DFT results

| compound | symmetry | measured | method | result |
|---|---|---|---|---|
| rhombohedral NiSn(BO3)2 | R-3 | - | r2SCAN+U | density 5.17 g/cm³; energy above competing phases -30 meV/atom |
| rock-salt ScS | Fm-3m | density = 3.66 g/cm³ (x-ray) | r2SCAN meta-GGA | density 3.62 g/cm³; energy above competing phases 15 meV/atom; cohesive energy 5.58 eV/atom; states at Fermi level 0.51 per eV per atom |
| orthorhombic ZrTa2C2 | Immm | - | r2SCAN meta-GGA | density 11.36 g/cm³; energy above competing phases 51 meV/atom; cohesive energy 8.10 eV/atom; states at Fermi level 0.29 per eV per atom |
| tetragonal MnCo2Ga8 | I4/mmm | - | r2SCAN meta-GGA | density 6.90 g/cm³; energy above competing phases 13 meV/atom; cohesive energy 3.39 eV/atom; states at Fermi level 0.24 per eV per atom |